Simulation summary

Q: What does HSE give for Cd₂Cu₂Cs₂Se₃S (space group Cm, monoclinic)?
A: The shear modulus (Hill average) is 6.00 GPa, the Young's modulus (Hill average) is 16.16 GPa, the Poisson's ratio (Hill average) is 0.347, the longitudinal speed of sound in a polycrystal is 2.294 km/s, the transverse speed of sound in a polycrystal is 1.110 km/s and the elastic Debye temperature is 119.2 K.

Q: What does r²SCAN give for VNbTa₃ (space group C2/m, monoclinic)?
A: The lattice constant a is 13.42 Å, the lattice constant b is 4.571 Å, the lattice constant c is 5.641 Å and the β of the conventional cell is 98.21 °.

Task: estimate the r²SCAN result for a neutral Mn-on-Hf antisite defect (MnHf) in Mn₄TiHf (space group F4̄3m, cubic) (24-atom cell, from the pure elements) (remark: doubtful: two programs disagree under PBEsol).
Answer: formation energy 1.19 eV

Q: What does GGA-PBEsol give for the (110) surface of LaCu2F6 (space group C2/m) (3.7 Å film)?
A: The electron affinity is 5.06 eV.

Q: What does HSE give for a slab model of the (110) surface of GaRuMg (about 14 Å thick, with Sn for the outermost Ga)?
A: The calculated band gap is 0.00 eV.

Q: What does DFT-LDA give for the (11-20) surface of Sc3S2 (space group R-3m) (7.1 Å film)?
A: The density of states within about 0.2 eV of the Fermi level is 1.001 states/eV per atom.

Task: estimate the GGA-PBEsol result for the (1 1 0) Nb₂Hf₂CN₃ surface (space group P2/m, monoclinic) (13.3 Å film).
Answer: density of states within about 0.2 eV of the Fermi level 0.369 states/eV per atom

Q: What does PBEsol+SOC give for the (1 0 0) Cu₄Ni₄Pd surface (space group I4/mmm, tetragonal) (7.6 Å film)?
A: The net magnetic moment is 0.22 μB/atom.